{"compound": "tetragonal WSi₂", "space_group": "I4/mmm, tetragonal", "method": "DFT (LDA)", "electronic DOS in a window of about ±0.4 eV centered on the Fermi energy [states/eV per atom]": 0.131}
{"compound": "Ni₂GaAl(110)", "space_group": "Fm-3m, cubic", "system": "slab thickness = 4.1 Å", "method": "DFT-PBEsol", "γ_surf [J m⁻²]": 1.64}
{"compound": "monoclinic NaNiO₂(100)", "system": "slab thickness = 5.0 Å", "method": "vdW-DF-cx", "remark": "doubtful: it includes the strain energy of another functional's geometry", "γ_surf [J m⁻²]": 1.20}
{"compound": "AuCuSb₂(10-10)", "space_group": "P-3m1, trigonal", "system": "slab thickness = 7.4 Å", "method": "DFT-r2SCAN", "remark": "doubtful: it includes the strain energy of another functional's geometry", "γ_surf [J m⁻²]": 0.29}